Computed values

harmonic transition-state theory on RPBE//rev-vdW-DF2 predicts that the reaction TaCp(CO)4* + H* → Ta(CO)4* + CpH* on N-terminated ε-TaN(10-11) (remark: only an estimate, as no saddle converged) has a lg(k_f/s⁻¹) at 200 °C, site-normalised, unit coverages of 7.7, a lg(k_f/s⁻¹) at 300 °C, site-normalised, unit coverages of 8.8, a lg(k_f/s⁻¹) at 400 °C, site-normalised, unit coverages of 9.6 and a log10 of the reverse rate constant in s⁻¹ at 300 °C, per site at unit coverages of -0.6.
DD-PBE0 on HSE06 geometries gives Cl on O's site next to Mg on Zr's site in monoclinic ZrO2 in P21/c (charge -2, spin 1/2, on the O site with 3 Zr at a mean 2.09 Å, about C1 symmetry, nucleus: Cl with 1 Mg at 2.35 Å and 2 Zr at 2.48 to 2.53 Å, part of the defect, 2.48 Å from the atom with the most spin) (remark: the isotropic part lacks core polarization) an a_iso(³⁵Cl) of -1.18 MHz and an axial part b of the chlorine-35 hyperfine interaction (where A∥ = a + 2b) of 0.63 MHz.
DFT (PBEsol) gives polar orthorhombic (Pca21) Hf0.75Zr0.25O2 with Sr on 6.25% of the cation sites and compensating vacancies on 3.12% of the O sites (stress-free, one quasi-random Hf23Zr7Sr2O62 cell, lowest unconstrained path found for polarization reversal in 32 formula units) (remark: not checked against measurements) a ferroelectric switching barrier of 24.3 meV per formula unit.
HSE06 hybrid DFT predicts that an Al vacancy near the interface of a SiO₂ layer on the polar faces of Al₀.₂₅Ga₀.₇₅N (d = 3.9 Å from interface 2 into Al₀.₂₅Ga₀.₇₅N, (0001̄) N-face of Al₀.₂₅Ga₀.₇₅N abutting SiO₂, NN: 4 N) (remark: one site in one model; a metastable level; a broken-symmetry spin state; this method missed its lab check) has a vertical charge transition level above the Al₀.₂₅Ga₀.₇₅N VBM (charge +1 → 0) of 1.24 eV, an E_relax after vertical transition (+1 → 0) of 0.48 eV, a vertical charge transition level above the Al₀.₂₅Ga₀.₇₅N VBM (charge 0 → +1) of 0.11 eV, an E_relax after vertical transition (0 → +1) of 0.64 eV and a mass-weighted atomic displacement on charge capture or emission, ΔQ (+1/0) of 1.7 amu^½ Å.
LAK on r2SCAN geometries gives an In atom (bonded to 5 O; 3.55 Å from the defect) at an O vacancy (charge +2; the missing O was bonded to 4 In; nearest metals In at 2.1 Å, In at 2.2 Å, In at 2.4 Å, In at 2.6 Å and In at 3.5 Å) in amorphous In-Ga-O with In:Ga = 3:1 (remark: such values missed their lab check, which had only other elements; a learned potential made the glass; the structure isn't a minimum in HSE06) an indium-115 quadrupolar coupling C_Q of 283 MHz.
DFT (PBEsol) gives the band of the O-H stretch of OH bonded to Hf (the 2nd highest in wavenumber of 3 such; one mode per cell) at the reacting site before the step Hf-O-H* + InMe3 → Hf-O-InMe2* + CH4 (earlier: HfCl4 binds at O-H and loses Cl as HCl, then H2O replaces the grafted group's Cl with OH, releasing HCl (three times)) on (101)-oriented alpha-cristobalite SiO₂ with 4.9 Q3 Si-OH surface sites per nm² (simulation cell of 1.6 nm²) an average bond length for the stretching mode of 0.969 Å.
HSE06 hybrid DFT predicts that V_As + H near the Al₂O₃/In₀.₅Ga₀.₅As(001) interface with cation termination (2.0 Å deep in In₀.₅Ga₀.₅As, from interface 1 at its cation-terminated top (001) face bordering Al₂O₃) (remark: one site in one model; a metastable level; the passivant doesn't stay bonded at the defect; includes a wider rearrangement of the stack; its depth differs with its charge; this method missed its lab check) has an E(+2/+1) − E_V, with E_V of In₀.₅Ga₀.₅As of 0.48 eV.
rev-vdW-DF2 predicts that an ordered monolayer of the carboxylic acid C11H5F17O2 (R-COOH → RCOO* + ½ H2, R = 1H,1H,2H,2H-perfluorodecyl) on bare Pt(111) surface (packing density 3.75 molecules/nm², 1 per supercell) (remark: this kind of calculation missed its lab check) has a height of the monolayer's topmost atom above that of the uncoated surface, excluding hydrogen atoms of 15.2 Å.
DD-RSH-CAM gives Sr_In in ordered In₀.₇₅Al₀.₂₅As in P4̄3m (ordered alloy) (remark: a further charge may be stable; a lower state may be missing; this method missed its lab check) a max. stable charge state q of 1 e and a lower end of the stable charge-state range of -1 e.
rev-vdW-DF2 predicts that atomic O adsorbed on Al/Cu-terminated θ-CuAl2(101) (remark: this method missed its lab check) has a formation energy referenced to gas-phase H₂O and H₂ of -1.66 eV.
rev-vdW-DF2//r2SCAN+rVV10 predicts that the etch step *RuF2 + *F → RuF3(g) (the Ru is an adatom, and takes F from the terrace) on RuAl(110) with 1.0 F per nm² on its terrace (1.00 nm² cell) (remark: not checked against measurements; a higher saddle may lie on the way; a structure isn't fully relaxed; its electronic state is in doubt; r2SCAN+rVV10's magnetism here may be an artefact; the open-shell product is less sure) has a largest cumulative energy rise from any state to a later one on the reaction and desorption pathway of 5.43 eV.
ωB97M-V/SMD//B3LYP-D4 gives the Ta–N bond-breaking reaction of TaO(OH)₂-NHTaO(OH)₂ (a cluster representing an oxidized tantalum nitride surface) with F⁻ in water (1 M etchant, 3 more waters treated explicitly, bond from the metal to the incoming group forms first) (remark: this method missed its lab check; includes the metal's uptake of water; the metal may hold too few waters; forms with a further bridge, which can be much lower, were left out) a G(reactant complex) − G(separated reactants) at 25 °C of -91.1 kJ mol⁻¹, a free energy of the Ta–F bond-forming transition state TS1 relative to the isolated reactants at 25 °C of -83.3 kJ mol⁻¹, a Gibbs free energy change from the separated reactants to the bond-intact intermediate bearing a new non-water ligand on the metal center at 25 °C of -152.6 kJ mol⁻¹, a Gibbs free energy change ΔG on going from the separated reactants to the second TS (Ta–N scission) at 25 °C of -111.8 kJ mol⁻¹ and a Gibbs free energy change from the separated reactants to the product complex at 25 °C of -185.9 kJ mol⁻¹.
ωB97M-V/SMD//B3LYP-D4 gives the second intermediate in the aqueous cleavage of the Si-Si bond of Si(OH)F-Si on an edge of a ten-atom cage cut from silicon and capped with H, as on a (100) face (a cluster model of silicon) by F⁻ with NH4⁺ (3 further explicit waters, etchant at 1 mol/L, its parts already together, associative path; at this point: with the bond broken and a new group on the center) an IAO-derived charge of the silicon center of 1.65 e and an intrinsic atomic orbital (IAO) charge of the departing silicon of -0.37 e.
r2SCAN meta-GGA gives a Ga atom (bonded to 4 O; 3.49 Å from the defect) at interstitial H (charge -1; as a hydroxyl; nearest metals Ga at 2.3 Å, Zn at 2.5 Å, In at 2.6 Å, Ga at 3.1 Å and In at 3.1 Å) in a-InGaZnO (In:Ga:Zn = 2:3:1) (remark: such values missed their lab check; a learned potential made the glass; metals trap two of the electrons, and in HSE06 such forms are almost never as stable as charge +1; includes a lasting rearrangement of the glass) a nuclear quadrupole coupling constant C_Q of ⁷¹Ga of 24.6 MHz and a η_Q of 0.22.
HSE06 hybrid DFT predicts that H_i near the a-La₂O₃/a-HfO₂ interface (within amorphous La₂O₃, 0.1 Å off interface 1, attached to 1 O in charge state q = +1, to 1 Hf and 2 La in charge state q = -1) (remark: one site in one model; a metastable level; the H stays a proton, with its electrons on the stack's own atoms; this method missed its lab check) has a (0/-1) charge transition level above the a-HfO₂ VBM of 2.70 eV and a depth of the (0/-1) defect level below the conduction band edge of amorphous HfO₂ of 2.86 eV.
r2SCAN meta-GGA gives an O atom (bonded to 2 Ga and 1 Zn; 2.98 Å from the defect) at an O vacancy (charge +2; the missing O was bonded to 2 Ga and 1 Zn; nearest metals Zn at 1.9 Å, Ga at 1.9 Å, Ga at 3.0 Å, Zn at 3.3 Å and Ga at 3.5 Å) in amorphous Ga-Zn-O with Ga:Zn = 2:1 (remark: such values missed their lab check; a learned potential made the glass) a ¹⁷O NMR quadrupolar coupling parameter C_Q of 3.29 MHz and a η_Q of 0.77.
PBEsol ΔSCF on r2SCAN+rVV10 geometries gives a Cl atom (in Cl3Nb; bonded to Nb) of reacted NbCl5 (split into Cl3Nb (on Co and Si) and 2 × Cl (on Si)) on clean CoSi₂(111) with the surface stacking sequence Si/Co/Si (adsorption density 0.91 nm⁻²) (remark: not checked against measurements; other products may be lower) a ΔE_B(Cl 2p3/2) + Φ(adsorbate-free surface), relative to the average over 5 Cl bonded to Nb in gaseous NbCl₅ of -2.87 eV.
r2SCAN meta-GGA gives an ordered alloy formed by replacing 1 out of every 16 Cu atoms with Cr in Cu in Fm3̄m (Cu₁₅Cr (neutral, Im-3m), loaded in tension along [110] with the transverse and shear stresses relaxed) (remark: not checked against measurements; earlier instabilities weren't tested) an ideal tensile strength (ITS, first local maximum in true stress) of 5.07 GPa, a nominal tensile strain at the stress maximum of 7.5 % and a Δσ_ideal/σ_ideal(pure host) of -6.7 %.
TASK on r2SCAN geometries gives MgZnO2 (Pmc21) with Hf on 6.25% of the Mg sites (1.3×10²¹ cm⁻³) (ordered alloy, periodic array of neutral dopants, at the undoped r2SCAN lattice, no spin-orbit coupling) (remark: not checked against measurements) an impurity scattering potential for electrons (rms matrix element times cell volume) at q = 0.74 Å⁻¹ and 1.26 eV from the conduction band edge of 75 eV Å³.
PBEsol on r2SCAN geometries gives an interstitial Ge atom in hydrogenated amorphous carbon (a-C:H) containing 36 at.% H (charge state 0, averaged over cells) (remark: not checked against measurements; the glass is a bond-switching model; charge or spin leaves the guest in some cells; an electronic state is unsure; a lower path may be missing; the glass settles at the lowest site, which raises the barrier) a diffusion barrier for 10 Å of travel starting at the global-minimum site of 2.59 eV.
DFT (PBEsol) gives a single cobalt adatom on Mo(110) whose surface layer is a quarter Mg (remark: the same calculation in r2SCAN+rVV10 missed its lab check on metal adatoms; functionals disagree on its spin; the added element's arrangement is assumed) an adsorption energy referenced to the isolated gas-phase atom (negative if bound) of -5.283 eV.
r2SCAN+rVV10 predicts that a short-circuited IrAl(001)/Ga₀.₆₇Sc₀.₃₃N(0001)/IrAl(001) capacitor with a wurtzite film and Al-terminated electrodes (8 cation planes thick, ordered alloy with zigzag chains of the rarer cation, CsCl-type IrAl strained to fit the film, abrupt single-domain model, planes numbered from the interface P points away from) (remark: not checked against measurements) has a layer-projected DOS at the Fermi energy, cation layer 1 of 0.057 per eV per cation, a layer-projected DOS at the Fermi energy, cation layer 2 of 0.0033 per eV per cation, a layer-projected DOS at the Fermi energy, cation layer 3 of 0.0010 per eV per cation, a layer-projected DOS at the Fermi energy, cation layer 4 of 0.00020 per eV per cation, a layer-projected DOS at the Fermi energy, cation layer 5 of 0.00014 per eV per cation and a layer-projected DOS at the Fermi energy, cation layer 6 of 0.0011 per eV per cation.
DFT (PBEsol) gives CoAl intermetallic in Pm3̄m (stretched along [211], otherwise unconstrained) a true tensile stress at 15% strain of 22.6 GPa, a true tensile stress at 17.5% strain of 23.2 GPa, a true tensile stress at 20% strain of 23.6 GPa, a true tensile stress at 22.5% strain of 23.6 GPa, a true tensile stress at 23.8% strain of 23.4 GPa and a true tensile stress at 25% strain of 22.8 GPa.
HSE06 hybrid DFT predicts that Fe_Hf in hafnon (HfSiO₄) (charge +1, spin 7/2, about C1 symmetry, nucleus: Hf with 8 O at 2.06 to 2.30 Å, 3.84 Å from the atom with the most spin) (remark: hardly checked against measurements for such a metal; the isotropic part lacks core polarization) has a ¹⁷⁷Hf principal hyperfine coupling constant (smallest in magnitude) of -2.27 MHz, a principal component of A(¹⁷⁷Hf) with the second-largest magnitude of -2.49 MHz and a largest-magnitude principal value of the ¹⁷⁷Hf hyperfine tensor of -2.75 MHz.
rev-vdW-DF2//r2SCAN+rVV10 predicts that the etch step (*Ge)GeCl3 + *Ge-Cl → *Ge + *Ge + GeCl4(g) (GeCl4 leaving, with a neighbour's Cl; once the site has reacted with 2 Cl2) on Si₀.₅Ge₀.₅(100)(2×1) with one Cl per dimer atom (initial bond lengths of one Ge at the site: Ge–Cl 2.17, 2.17 and 2.18 Å, Ge–Ge 2.57 Å, 1.22 nm² surface cell) (remark: r2SCAN+rVV10 missed its lab check on barriers; a lower path may exist; includes the strain of a crowded layer; one random arrangement of the alloy) has a forward activation barrier from an intermediate state of 0.73 eV and a reverse barrier height referenced to the adsorbed products of 0.82 eV.
r2SCAN meta-GGA gives Kᵢ in ordered Ga₀.₁₂₅Al₀.₈₇₅N in Cm (ordered alloy) (remark: this charge state isn't settled) a potassium Bader net charge at a total defect charge of +1 of 0.62 e and a potassium Bader net charge at a total defect charge of -1 of 0.62 e.
r2SCAN ΔSCF on HSE06 geometries predicts that an O atom (bonded to 3 Al at 1.76 to 2.04 Å; 1.7 Å from the defect's centre; 3.5 Å into the amorphous Al2O3 from the interface) at an O vacancy (charge +2; 1.9 Å into the amorphous Al2O3 from the interface) in a stack of a-Al₂O₃/β-Ga₂O₃(2̄01) (remark: atoms' shifts narrowly missed their lab check; one small model of the interface; the glass has partly ordered; includes this model's interface dipole) has a total O 1s core-level shift referenced to the mean line of defect-free β-Ga₂O₃ of 1.05 eV.
transition-state theory on PBEsol with r2SCAN+rVV10's prefactor gives an isolated Mo adatom on Au(111) under 3% biaxial tensile strain (remark: not checked against measurements; the adatom is only metastable, as it can enter the surface; the adatom is metastable, as it's lower once it enters or rearranges the surface; functionals disagree on its spin; the prefactor is assumed, and may be tenfold off) an atomic exchange rate per path, adatom with surface atom, at 25 °C of 7.1e+08 s⁻¹, an atomic exchange rate per path, adatom with surface atom, at 100 °C of 3.6e+09 s⁻¹, an atomic exchange rate per path, adatom with surface atom, at 250 °C of 2.3e+10 s⁻¹ and an atomic exchange rate per path, adatom with surface atom, at 400 °C of 6.5e+10 s⁻¹.
HSE06+D3(BJ) predicts that an S vacancy with added H near the interface of h-BN on monolayer MoS₂ (1.5 Å from interface 1 in monolayer MoS₂) (remark: one site in one model; includes a wider rearrangement of the stack; a broken-symmetry spin state; not checked against measurements) has a binding energy (positive if bound) relative to interstitial H 0.5 Å into the h-BN (Fermi level at the CBM of monolayer MoS2) of 1.92 eV.
HISS gives Ni on Ge's site in rutile GeO2 in P42/mnm (net spin 0 μB at charge 0 and 1 μB at charge -1) (remark: from an extrapolated curve; such barriers missed their lab check, and real ones can be far lower) a classical electron trapping barrier from configuration-coordinate potential energy curves, defect charge 0 before capture of 1.36 eV.
HSE06 hybrid DFT predicts that an O vacancy with 2 N in place of 2 O beside it near the interface of amorphous HfO2 on amorphous In2O3 (1.0 Å into the amorphous HfO2 from interface 1) (remark: one site in one model; involves a charge at which two N have bonded as N2 or its anion; the defect moves or rebonds away from this site) has a net spin moment of the cell at charge +2 of 0.00 μ_B.
r2SCAN molecular dynamics predicts that a recoiling Sb atom in Sb2Te3 (tetradymite structure, bonded to 6 Te, 140-atom cell at 0 K, at r2SCAN+rVV10's lattice, kicked about 3° off the line of one of its bonds, away from that neighbour, 3° from pointing at a bonded neighbour, 127° from the c axis, on a line that passes 0.2 Å from the Te atom 3.2 Å ahead, one trajectory after a recoil of 22.6 eV) has a kinetic energy of the primary knock-on atom at 6.76 fs of 22.26 eV, a kinetic energy of the primary knock-on atom at 10.56 fs of 21.59 eV, a kinetic energy of the primary knock-on atom at 16.42 fs of 18.87 eV, a kinetic energy of the primary knock-on atom at 22.98 fs of 11.48 eV, a kinetic energy of the primary knock-on atom at 35.27 fs of 0.36 eV and a kinetic energy of the primary knock-on atom at 51.51 fs of 0.25 eV.